Simulation summary

Compound  Space group  Functional  Result
tetragonal SnGe2As4  P-42m  r2SCAN+rVV10  closest Ge–As contact distance 2.48 angstrom; closest Sn–As contact distance 2.62 angstrom
monoclinic Na3ErBi2Se6  C2/m  r2SCAN+rVV10  closest Er–Se contact distance 2.85 angstrom; closest Bi–Se contact distance 2.93 angstrom; closest Na–Se contact distance 2.98 angstrom
Co5Ge7  I4mm  r2SCAN  closest Co–Ge contact distance 2.27 angstrom
monoclinic Li3Tl3CrBr8  C2/m  r2SCAN+U+rVV10  closest Cr–Br contact distance 2.59 angstrom; closest Li–Br contact distance 2.72 angstrom; closest Tl–Br contact distance 3.25 angstrom